Simulation summary

Within r²SCAN-D4//ωB97X-D3(BJ), gaseous CoCp(py)⁻ (doublet, anion of: (cyclopentadienyl)(pyridine)cobalt) is found to have an E_elec(S = 3/2) − E_elec(S = 1/2) of 0.31 eV. gaseous MnCp(CO)2(NH3)⁻ (doublet, in loosely held pieces, anion of: amminedicarbonyl(cyclopentadienyl)manganese) was studied in B2GP-PLYP-D3(BJ)//ωB97X-D3(BJ) (remark: the quartet is spin-contaminated, so the true gap may differ much; spin-contaminated), where its E_elec(S = 3/2) − E_elec(S = 1/2) equals 1.04 eV.